Calculated properties

Crystal	Space group	System	Theory	Result
tetragonal Cu2HgPbTe4	I-42m	-	HSE06	density of states within about 0.2 eV of the Fermi level 0.070 states/eV per atom
cubic Pd2AgZn	Fm-3m	at 16 GPa	LDA	density of states within about 0.2 eV of the Fermi level 0.169 states/eV per atom; mean Fermi velocity 10.33 10⁵ m/s
rhombohedral V2IrC	R3m	-	r2SCAN+SOC	density of states within about 0.2 eV of the Fermi level 0.492 states/eV per atom; mean Fermi velocity 3.175 10⁵ m/s
orthorhombic NbZrTi2N4	Pmm2	-	SCAN	density of states within about 0.2 eV of the Fermi level 0.440 states/eV per atom
WAs2	C2/m	+1% uniaxial strain along [010]	r2SCAN	density of states within about 0.2 eV of the Fermi level 0.371 states/eV per atom; energy relative to the unstrained cell 1.100 meV/atom; uniaxial stress, positive in tension 1.895 GPa
Hf4Co	I4/m	at 6 GPa	OFR2	density of states within about 0.2 eV of the Fermi level 1.006 states/eV per atom
orthorhombic TiSi	Cmcm	-	PBEsol	density of states within about 0.2 eV of the Fermi level 0.376 states/eV per atom; mean Fermi velocity 3.371 10⁵ m/s; Drude plasma energy (mean over directions) 3.060 eV; resistivity times mean free path, ρλ (mean over directions) 22.57 10⁻¹⁶ Ω m²
tetragonal Y4InZn	P4/mmm	-	HSE06	density of states within about 0.2 eV of the Fermi level 0.804 states/eV per atom; shear modulus (Hill average) 33.13 GPa; Young's modulus (Hill average) 81.99 GPa; elastic constant C11 88.62 GPa; elastic constant C12 26.70 GPa; elastic constant C13 40.61 GPa
tetragonal Ti2SiC	P4/mmm	+1% uniaxial strain along [100], other dimensions held	AM05	density of states within about 0.2 eV of the Fermi level 0.224 states/eV per atom; mean Fermi velocity 3.235 10⁵ m/s
tetragonal Ru2CuAl	P4/mmm	-	M06-SX	density of states within about 0.2 eV of the Fermi level 0.368 states/eV per atom; mean Fermi velocity 7.631 10⁵ m/s
cubic NbRhCu4	F-43m	at 6 GPa	LDA	density of states within about 0.2 eV of the Fermi level 0.306 states/eV per atom
MoPt2-type WPt2	-	-2.25% uniaxial strain along [100]	SCAN+rVV10	density of states within about 0.2 eV of the Fermi level 0.475 states/eV per atom; mean Fermi velocity 6.540 10⁵ m/s; uniaxial stress, positive in tension -12.26 GPa
In3NAs2	P3m1	-1.5% uniaxial strain along [0001]	WC	density of states within about 0.2 eV of the Fermi level 0.127 states/eV per atom
orthorhombic HfTi2Si6	C222	-	AM05	density of states within about 0.2 eV of the Fermi level 0.399 states/eV per atom
TiPtCu2	P4/mmm	on the lattice of HfPtCu2	BLYP	density of states within about 0.2 eV of the Fermi level 1.132 states/eV per atom; mean Fermi velocity 2.773 10⁵ m/s; spin polarisation near the Fermi level 20.47 %; largest spin moment on one atom 0.753 μB
triclinic ScO2	P-1	-	r2SCAN	density of states within about 0.2 eV of the Fermi level 0.313 states/eV per atom